{"formula": "Ca7Ru2O12", "sg": "R32", "xc": "r²SCAN", "largest atomic moment [μB]": 1.48, "magnetisation [T]": 0.00, "lead of parallel spins over the best other order [meV per magnetic atom]": -24}
{"formula": "W4Fe2Ge", "sg": "I4/mmm", "xc": "r²SCAN", "remark": "the magnetic order is undecided", "largest atomic moment [μB]": 2.80, "magnetisation [T]": 0.60, "size of the spin polarisation at Fermi level [%]": 16, "lead of parallel spins over the best other order [meV per magnetic atom]": 0.0}
{"formula": "tetragonal Cu₄WSe₅", "sg": "P-42₁m", "xc": "r²SCAN+rVV10", "remark": "the magnetic order is undecided", "largest atomic moment [μB]": 0.19, "magnetisation [T]": 0.01, "size of the spin polarisation at Fermi level [%]": 33, "lead of parallel spins over the best other order [meV per magnetic atom]": 0.0}
{"formula": "monoclinic HfTi₂Mn₈Zn", "sg": "Cm", "xc": "r²SCAN", "largest atomic moment [μB]": 3.19, "magnetisation [T]": 0.00, "size of the spin polarisation at Fermi level [%]": 0.00}
{"formula": "monoclinic La₃Co₂C₃", "sg": "Pm", "xc": "r²SCAN", "largest atomic moment [μB]": 1.53, "magnetisation [T]": 0.00, "size of the spin polarisation at Fermi level [%]": 0.00, "lead of parallel spins over the best other order [meV per magnetic atom]": -26}
{"formula": "rhombohedral MnAl₃Ge", "sg": "R-3m", "xc": "r²SCAN", "largest atomic moment [μB]": 2.04, "magnetisation [T]": 0.00, "size of the spin polarisation at Fermi level [%]": 0.00, "lead of parallel spins over the best other order [meV per magnetic atom]": -54}
{"formula": "NaMn4FeW2O12", "sg": "P1", "xc": "r²SCAN+U", "remark": "the magnetic order is undecided", "largest atomic moment [μB]": 4.16, "magnetisation [T]": 0.77, "lead of parallel spins over the best other order [meV per magnetic atom]": -67}
{"formula": "hexagonal Co₃Rh₄Pt", "sg": "P-6m2", "xc": "r²SCAN", "largest atomic moment [μB]": 2.24, "magnetisation [T]": 1.08, "size of the spin polarisation at Fermi level [%]": 16, "lead of parallel spins over the best other order [meV per magnetic atom]": 128}
{"formula": "monoclinic LiGdHfO₄", "sg": "P2₁/m", "xc": "r²SCAN", "largest atomic moment [μB]": 6.85, "magnetisation [T]": 0.00, "lead of parallel spins over the best other order [meV per magnetic atom]": -2}
{"formula": "tetragonal Fe₂Ni₅Cu", "sg": "P4/mmm", "xc": "r²SCAN", "largest atomic moment [μB]": 3.19, "magnetisation [T]": 1.29, "size of the spin polarisation at Fermi level [%]": 49, "lead of parallel spins over the best other order [meV per magnetic atom]": 74}
{"formula": "cubic LuCu₆O₈", "sg": "Pm-3", "xc": "r²SCAN+U", "remark": "the magnetic order is undecided", "largest atomic moment [μB]": 0.58, "magnetisation [T]": 0.00, "size of the spin polarisation at Fermi level [%]": 0.00, "lead of parallel spins over the best other order [meV per magnetic atom]": -26}
{"formula": "Ni3Pd5Te", "sg": "C2/m", "xc": "r²SCAN", "remark": "the magnetic order is undecided", "largest atomic moment [μB]": 0.87, "magnetisation [T]": 0.24, "size of the spin polarisation at Fermi level [%]": 32, "lead of parallel spins over the best other order [meV per magnetic atom]": 0.1}